DFT results

[r2SCAN+rVV10] diamond(111), with one H on each top C atom, after replacing 13.7 H per nm² by F, in-plane supercell area: 0.88 nm2 (remark: from a provisional projection): mean ICOHP per F-C bond, added F with 1 C neighbors = -11.98 eV, mean ICOBI per F–C bond, added F with 1 C neighbours = 0.88